DFT results

Crystal & Space group & Case & Functional & Remark & E_f [eV] \\
\hline
monoclinic In3Al5PAs7 & Pm, No. 6 & neutral vacancy on the In sublattice (site 2 of 3), 32 atoms per supercell, pure elements as reference & DFT-r2SCAN & doubtful & 3.8 \\
tetragonal ScCoIn5 & P4/mmm, No. 123 & neutral vacancy on the In sublattice (11-fold site), 28 atoms per supercell, pure elements as reference & DFT-PBEsol & - & 1.0 \\
In5AlAs6 & P3m1 & neutral In vacancy (site 4 of 5), 36-atom cell, from the pure elements & DFT-PBEsol & - & 3.1 \\
monoclinic TiRu3O8 & P2/m, No. 10 & neutral vacancy on the Ru sublattice (site 1 of 2), 48 atoms per supercell, pure elements as reference & mBEEF & doubtful: it includes the strain energy of another functional's geometry & 3.4 \\
Sc2NO & R-3m & neutral B interstitial, 28-atom cell, from the pure elements & DFT-PBEsol & - & 4.0 \\
WIr2Rh & Amm2 & neutral W vacancy (site 1 of 2), 32-atom cell, from the pure elements & DFT-HSE06 & doubtful: it includes the strain energy of another functional's geometry & 3.0 \\
Mg3Cd3S4Te2 & Cm & neutral Mg interstitial, 36-atom cell, from the pure elements & DFT-PBEsol & doubtful: a label or description may not fit the structure that was computed & 0.8 \\
Sn3Ge4 & Cm & neutral Ge vacancy (site 3 of 8), 42-atom cell, Ge-rich & DFT-r2SCAN & - & 1.9 \\
cubic AgCuAl6 & Fm-3m, No. 225 & neutral Cu on the Al site, 32 atoms per supercell, pure elements as reference & DFT (LDA) & doubtful: it includes the strain energy of another functional's geometry & -0.3 \\
orthorhombic Fe4Co3Ni & Pmmm, No. 47 & neutral vacancy on the Co sublattice (14-fold site), 32 atoms per supercell, pure elements as reference & DFT-r2SCAN & - & 1.9 \\
monoclinic In6P2As3Sb & C2, No. 5 & neutral vacancy on the As sublattice (site 2 of 3), 36 atoms per supercell, pure elements as reference & DFT-HSE06 & doubtful: it includes the strain energy of another functional's geometry & 3.0 \\
cubic SrAu4Sb & F-43m, No. 216 & neutral vacancy on the Sb sublattice, 24 atoms per supercell, pure elements as reference & DFT (LDA) & doubtful: it includes the strain energy of another functional's geometry & 1.4 \\
monoclinic Ag4CuAl3 & P2/m, No. 10 & neutral vacancy on the Al sublattice (next to 8 Ag and 4 Al), 32 atoms per supercell, pure elements as reference & DFT (LDA) & doubtful: it includes the strain energy of another functional's geometry & 0.8 \\
trigonal Ti4CuAl5 & P3m1, No. 156 & neutral vacancy on the Ti sublattice (site 4 of 4), 40 atoms per supercell, pure elements as reference & MACE-MPA-0 (machine-learned potential) & - & 2.3 \\
triclinic InAl3B2P6 & P1, No. 1 & neutral vacancy on the B sublattice (site 2 of 2), 24 atoms per supercell, pure elements as reference & vdW-DF2 & - & 0.8 \\
triclinic Pb5Sn2Se7 & P-1, No. 2 & neutral vacancy on the Se sublattice (next to 5 Pb and 1 Sn), 28 atoms per supercell, pure elements as reference & DFT (LDA) & doubtful: it includes the strain energy of another functional's geometry & 2.3 \\